Simulation summary

At the PET-OMat-S (machine-learned potential) level, Ti3S [R-3c, #167] shows a formation energy of -0.59 eV per atom.

At the MS2 level, MoNiAl2 [P4/mmm, #123] shows a formation energy of -0.35 eV per atom.

At the r2SCAN meta-GGA level, NbV2Fe3Ir3Ni3 [P-1, #2] (remark: doubtful) shows a formation energy of -0.32 eV per atom.

According to DFT-LDA, In3Ga3AlAs7 [R3m, #160] (remark: doubtful: it includes the strain energy of another functional's geometry) has a formation energy of -0.27 eV per atom.

According to r2SCAN meta-GGA, SrSb2SnO6 [R3, #146] (remark: doubtful) has a formation energy of -1.81 eV per atom.

At the PET-MAD-S 1.6 (machine-learned potential) level, ZnTl2Cl2 [I4/mmm, #139] shows a formation energy of -0.65 eV per atom.

According to DFT (PBEsol), ordered In0.2Ga0.8Sb [Imm2, #44] has a formation energy of -0.11 eV per atom.

According to HSE06 hybrid DFT, ScAuPtZn [F-43m, #216] has a formation energy of -0.85 eV per atom.

At the DFT (PBEsol) level, In3Al2GaP6 [C2/m, #12] shows a formation energy of -0.13 eV per atom.

At the r2SCAN meta-GGA level, Ti2AlC [R3m] shows a formation energy of -0.80 eV per atom.

At the r2SCAN meta-GGA level, BaAuNiGa [R3m] shows a formation energy of -0.37 eV per atom.

At the r²SCAN+SOC level, ordered PbS0.75Se0.25 [Pmmm, #47] shows a formation energy of -0.56 eV per atom.

According to PET-OMat-S (machine-learned potential), LaPdCuZn [R3m, #160] has a formation energy of -0.51 eV per atom.

According to DFT-LDA, Mg3ZnO2S2 [C2, #5] (remark: doubtful: it includes the strain energy of another functional's geometry) has a formation energy of -1.95 eV per atom.

At the DFT (PBEsol) level, ordered Sr0.5Ca0.5O [R-3m, #166] shows a formation energy of -2.92 eV per atom.

At the BEEF-vdW level, ScPtAg [I4mm, #107] shows a formation energy of -0.71 eV per atom.